Simulation summary

formula  space group  case  theory  remark  result
Ga4Au2Sr3  C2/m, #12  -  r²SCAN  -  density of states within about 0.2 eV of the Fermi level 0.471 states/eV per atom
RaSrBr4  R-3m  neutral Br vacancy (10-fold site), 24-atom cell  ωB97X  -  computed widest gap near the Fermi level 5.164 eV; computed gap between filled and empty levels 2.873 eV; net spin moment of the cell 1 μB; largest spin moment on one atom 0.031 μB
La2Ir3Ga  R-3m  Ni substituting for Ir, 1 in 12  GGA-PBEsol  -  substitution energy 0.49 eV
In2TeSe  Cm, #8  sheet, 1 layer  MGGAC  doubtful  ionization energy 5.87 eV
Rh5ZrSc4  P4/mmm, #123  -  PET-OMat-S (machine-learned potential)  -  elastic constant C44 52.97 GPa; Poisson's ratio (Hill average) 0.325; longitudinal speed of sound in a polycrystal 5.241 km/s; transverse speed of sound in a polycrystal 2.666 km/s; elastic Debye temperature 345.1 K
AlBa2SiP  P2_1/m, #11  (010) surface plane, 13.0 Å film  optPBE-vdW  -  ionization energy 3.13 eV
Zn7SSe6  Imm2, #44  V_Zn⁰ (site 2 of 4), 28-atom cell  GGA-PBEsol  doubtful  net spin moment of the cell 0.228 μB; largest spin moment on one atom 0.073 μB
RhZrAs  Pnma, #62  (010) surface plane, 7.8 Å film  r²SCAN  -  mean distance to the nearest neighbour 2.530 Å; distance between the film's outermost nuclei 6.425 Å; shortest distance between two atoms 2.381 Å
Pd3Mn  P6_3/mmc, #194  O_i⁰, 24-atom cell  HSE  -  density of states within about 0.4 eV of the Fermi level 0.446 states/eV per atom; spin polarisation near the Fermi level -37.86 %; net spin moment of the cell 31.24 μB; largest spin moment on one atom 4.441 μB
In3S4  P-1, #2  P_S (5-fold site), 1 in 20  r²SCAN  -  lattice constant a 3.841 Å; lattice constant b 6.566 Å; lattice constant c 7.200 Å; mean distance from the doped site to its 5 nearest neighbours 2.680 Å; change in volume per atom -0.654 %
Sn2Ge2Si3  Cm, #8  V_Sn⁰ (next to 3 Si and 1 Sn), 42-atom cell, from the pure elements  r²SCAN+rVV10  doubtful: it includes the strain energy of another functional's geometry  formation energy 1.20 eV
In5Sr  Cmmm, #65  (100) surface plane, 9.4 Å film  GGA-PBEsol  -  density of states within about 0.2 eV of the Fermi level 0.567 states/eV per atom
Ta2Sr2O7  C2/m, #12  N_O (3-fold site), 1 in 21  HISS  -  computed gap between filled and empty levels 3.362 eV; net spin moment of the cell 1 μB; largest spin moment on one atom 0.686 μB
Ga2SrS4  I422, #97  -  HSE  -  hole mass (harmonic mean over directions) 0.828 m_e; shear modulus (Hill average) 22.22 GPa; Young's modulus (Hill average) 54.91 GPa; elastic constant C11 52.32 GPa; elastic constant C12 20.49 GPa; elastic constant C13 15.70 GPa
Mn2VNb  P4/mmm, #123  -  r²SCAN  -  density of states within about 0.4 eV of the Fermi level 0.405 states/eV per atom
ReFeSr2O6  I4/m, #87  (100) surface plane, 11.0 Å film  PET-OMat-S (machine-learned potential)  -  surface energy 0.89 J/m2